Calculated properties

Formula	Space group	Method	Electron effective mass [m_e]
hexagonal CaMgSbH	P-6m2, no. 187	r2SCAN meta-GGA	0.28